Calculated properties

Crystal & Symmetry & Case & Theory & Remark & Result \\
\hline
PtB & R-3m & - & DFT-PBEsol & - & density of electronic states g(E) within roughly 0.4 eV on either side of the Fermi level 0.224 states/eV per atom \\
In3Te4 & R-3m & tin dopant on an indium site (site 1 of 2), 1 out of 12 & r²SCAN+D3(BJ) & doubtful & density of electronic states g(E) within roughly 0.4 eV on either side of the Fermi level 0.213 states/eV per atom \\
HfRhNi2 & P4/mmm & manganese dopant on a rhodium site, 1 out of 8 & DFT-PBEsol & - & density of electronic states g(E) within roughly 0.4 eV on either side of the Fermi level 0.741 states/eV per atom; spin polarization near EF -9.87 %; max. atomic spin moment ms 3.220 Bohr magnetons \\
Pt5PdZn2 & Pbam & Cd substituting for Zn, 1 in 8 & hybrid DFT (HSE06) & - & density of electronic states g(E) within roughly 0.4 eV on either side of the Fermi level 0.649 states/eV per atom \\
MgYSn2 & I-42m & neutral magnesium self-interstitial, simulation box of 32 atoms & DFT (r2SCAN) & - & density of electronic states g(E) within roughly 0.4 eV on either side of the Fermi level 0.273 states/eV per atom \\
Ti2WIn & P4/mmm & neutral tungsten monovacancy, simulation box of 32 atoms & DFT-PBEsol & - & density of electronic states g(E) within roughly 0.4 eV on either side of the Fermi level 0.728 states/eV per atom \\
Zr5Si3 & Fmmm & aluminum dopant on a silicon site (9-fold site), 1 out of 12 & DFT (LDA) & - & density of electronic states g(E) within roughly 0.4 eV on either side of the Fermi level 0.980 states/eV per atom \\
Au5AgGa & P4/mmm & neutral silver monovacancy, simulation box of 28 atoms & DFT (r2SCAN) & - & density of electronic states g(E) within roughly 0.4 eV on either side of the Fermi level 0.301 states/eV per atom \\